First-principles data

* LiMg2HgIn2 (Pmma, no. 51): r2SCAN width of the hyperbolic range of photon energy 0.00 eV, chroma C* 1, lightness L* 92, redness a* 1, yellowness b* 1, least plasma energy over polarisations 6.12 eV
* BaNiP (P-6m2): r2SCAN width of the hyperbolic range of photon energy 0.48 eV, chroma C* 21, lightness L* 70, redness a* 11, yellowness b* 18, least plasma energy over polarisations 0.93 eV
* NiHgIn4 (Cmmm, no. 65): r2SCAN width of the hyperbolic range of photon energy 0.07 eV, chroma C* 2, lightness L* 86, redness a* 2, yellowness b* 0.00, least plasma energy over polarisations 3.07 eV
* HfMoSi (P-62m, no. 189): r2SCAN width of the hyperbolic range of photon energy 0.00 eV, chroma C* 2, lightness L* 75, redness a* 0.00, yellowness b* 2, least plasma energy over polarisations 2.14 eV
* BaCd2Ge2 (I4/mmm): r2SCAN+rVV10 width of the hyperbolic range of photon energy 0.00 eV, chroma C* 1, lightness L* 76, redness a* -1, yellowness b* 0.00, least plasma energy over polarisations 2.92 eV
* ScMgPt2 (P4/mmm): r2SCAN width of the hyperbolic range of photon energy 0.10 eV, chroma C* 8, lightness L* 83, redness a* -1, yellowness b* 8, least plasma energy over polarisations 2.38 eV
* Au3GaSb2 (P-62m, no. 189): r2SCAN+rVV10 width of the hyperbolic range of photon energy 0.00 eV, chroma C* 4, lightness L* 89, redness a* -2, yellowness b* 4, least plasma energy over polarisations 4.94 eV
* CaPtP (P-6m2, no. 187): r2SCAN+rVV10 width of the hyperbolic range of photon energy 0.84 eV, chroma C* 12, lightness L* 79, redness a* 0.00, yellowness b* 12, least plasma energy over polarisations 2.37 eV
* Au5Cd (C2/m, no. 12): r2SCAN width of the hyperbolic range of photon energy 0.00 eV, chroma C* 29, lightness L* 89, redness a* 9, yellowness b* 27, least plasma energy over polarisations 8.34 eV
* ordered Mg0.75Hg0.25 (P63/mmc, no. 194): r2SCAN width of the hyperbolic range of photon energy 0.00 eV, chroma C* 4, lightness L* 90, redness a* 3, yellowness b* -3, least plasma energy over polarisations 6.23 eV
* CaAuAl (Pnma, no. 62): r2SCAN width of the hyperbolic range of photon energy 0.00 eV, chroma C* 5, lightness L* 77, redness a* 3, yellowness b* -4, least plasma energy over polarisations 3.45 eV
* GeNbS4 (Pm, no. 6): r2SCAN width of the hyperbolic range of photon energy 0.59 eV, chroma C* 4, lightness L* 47, redness a* 2, yellowness b* -3, least plasma energy over polarisations 0.05 eV
* Mg2AuIn (F-43m): r2SCAN width of the hyperbolic range of photon energy 0.00 eV, chroma C* 0.00, lightness L* 91, redness a* 0.00, yellowness b* 0.00, least plasma energy over polarisations 6.48 eV
* MgHgIn (I4mm, no. 107): r2SCAN width of the hyperbolic range of photon energy 0.00 eV, chroma C* 2, lightness L* 92, redness a* -1, yellowness b* -2, least plasma energy over polarisations 7.32 eV
* BaIn2Ga2 (I4/mmm, no. 139): r2SCAN width of the hyperbolic range of photon energy 0.00 eV, chroma C* 5, lightness L* 82, redness a* -1, yellowness b* -5, least plasma energy over polarisations 2.81 eV
* 1T-TiSe2 (P-3m1, no. 164): r2SCAN width of the hyperbolic range of photon energy 0.08 eV, chroma C* 17, lightness L* 66, redness a* 15, yellowness b* 8, least plasma energy over polarisations 0.93 eV
* Nb2NS2 (P-3m1): r2SCAN+rVV10 width of the hyperbolic range of photon energy 0.35 eV, chroma C* 3, lightness L* 69, redness a* 3, yellowness b* -1, least plasma energy over polarisations 0.89 eV
* LiSn (Pm-3m, no. 221): r2SCAN width of the hyperbolic range of photon energy 0.00 eV, chroma C* 2, lightness L* 97, redness a* 0.00, yellowness b* 2, least plasma energy over polarisations 9.21 eV
* Mg3Pt3Ge2Sb (I-4m2): r2SCAN width of the hyperbolic range of photon energy 0.00 eV, chroma C* 51, lightness L* 86, redness a* -4, yellowness b* 51, least plasma energy over polarisations 5.29 eV
* MgPdAl2 (Cmcm, no. 63): r2SCAN width of the hyperbolic range of photon energy 0.00 eV, chroma C* 6, lightness L* 80, redness a* 5, yellowness b* 4, least plasma energy over polarisations 4.69 eV
* Mg3NiPt2Sn3 (Imm2, no. 44): r2SCAN width of the hyperbolic range of photon energy 0.00 eV, chroma C* 17, lightness L* 82, redness a* 1, yellowness b* 17, least plasma energy over polarisations 6.15 eV
* Ti2Pd2In (P4/mbm, no. 127): r2SCAN width of the hyperbolic range of photon energy 0.00 eV, chroma C* 5, lightness L* 81, redness a* 0.00, yellowness b* 5, least plasma energy over polarisations 2.63 eV
* AuAlSi (F-43m): r2SCAN+rVV10 width of the hyperbolic range of photon energy 0.00 eV, chroma C* 8, lightness L* 71, redness a* 1, yellowness b* -8, least plasma energy over polarisations 4.91 eV
* SrMg2 (Fd-3m, no. 227): r2SCAN width of the hyperbolic range of photon energy 0.00 eV, chroma C* 22, lightness L* 90, redness a* -3, yellowness b* 22, least plasma energy over polarisations 4.45 eV
* LuTe3 (Cmcm): r2SCAN+rVV10 width of the hyperbolic range of photon energy 2.01 eV, chroma C* 30, lightness L* 76, redness a* 9, yellowness b* 28, least plasma energy over polarisations 0.64 eV
* NbPd2Pt (I4/mmm): r2SCAN width of the hyperbolic range of photon energy 0.00 eV, chroma C* 7, lightness L* 80, redness a* 2, yellowness b* -6, least plasma energy over polarisations 3.80 eV
* K3RhAs (P4/nmm, no. 129): r2SCAN width of the hyperbolic range of photon energy 0.00 eV, chroma C* 2, lightness L* 59, redness a* 0.00, yellowness b* 2, least plasma energy over polarisations 1.40 eV
* RbAu (P63/mmc, no. 194): r2SCAN width of the hyperbolic range of photon energy 0.76 eV, chroma C* 11, lightness L* 65, redness a* -3, yellowness b* 11, least plasma energy over polarisations 1.77 eV
* SrPt2Si2 (P4/nmm, no. 129): r2SCAN width of the hyperbolic range of photon energy 0.00 eV, chroma C* 16, lightness L* 83, redness a* -3, yellowness b* 16, least plasma energy over polarisations 2.63 eV
* BaPd2P2 (I4/mmm): r2SCAN+rVV10 width of the hyperbolic range of photon energy 0.00 eV, chroma C* 4, lightness L* 68, redness a* 4, yellowness b* -1, least plasma energy over polarisations 4.30 eV
* BaCdIn3 (I-4m2, no. 119): r2SCAN width of the hyperbolic range of photon energy 0.00 eV, chroma C* 1, lightness L* 81, redness a* 0.00, yellowness b* -1, least plasma energy over polarisations 3.08 eV
* MoFeP2 (P63/mmc, no. 194): r2SCAN width of the hyperbolic range of photon energy 0.00 eV, chroma C* 4, lightness L* 72, redness a* 3, yellowness b* -3, least plasma energy over polarisations 2.03 eV